DFT results

HSE06 on r2SCAN geometries predicts that an O atom (bonded to 1 In, 1 Ga and 1 Zn at 1.83 to 2.02 Å) in a-InGaZnO4 cooled at a rate of 3 × 10¹² K/s (defect-free, melt-quenched sample 5) (remark: such values missed their lab check; a learned potential made the glass) has a C_Q(¹⁷O) of 5.51 MHz.